We ran r²SCAN-D4/SMD//B3LYP-D4 on the aqueous cleavage of the Si-N bond of SiF3-NHSiH3 (a cluster model of silicon nitride) by acid hydrolysis with H3O⁺ (2 further explicit waters, etchant at 1 mol/L, an alternative to the lowest path found, associative path) (remark: this method missed its lab check; ωB97M-V's Si-N barriers are far below those from measured etch rates) and found that its Δ‡G at 25 °C (greatest increase from the reactants or any preceding local minimum) is 52.3 kJ mol⁻¹.
When neutral aqueous hydrolysis of TiF3–OTi(OH)3 (a cluster mimicking TiO2) at the Ti–O bond (3 further explicit waters, in pure water, hydrolysis) is calculated with PBE0-D3(BJ)/SMD//B3LYP-D4 (remark: this method missed its lab check; the metal has fewer neighbors than in many solids, so may react far more easily than its film; the metal may hold too few waters; ωB97M-V's barriers on metals are below measured ones; forms with a further bridge, which can be much lower, were left out), the Δ‡G at 25 °C (greatest increase from the reactants or any preceding local minimum) is 46.1 kJ mol⁻¹ and the common logarithm of the transition-state theory (TST) rate per bond per second in pure water at 25 °C is 4.7.